Computed values

According to DFT-r2SCAN, La3Zn3Ge2SbO14 (P321) has a mass per unit volume of 5.83 g cm⁻³, an energy relative to competing phases of 3 meV per atom and an E<sub>coh</sub> of 5.32 eV/atom.

At the DFT-HSE06 level, praseodymium titanium oxide (Pr<sub>2</sub>Ti<sub>2</sub>O<sub>7</sub>) (Fd-3m) shows a mass per unit volume of 5.87 g cm⁻³ and an energy relative to competing phases of 55 meV per atom.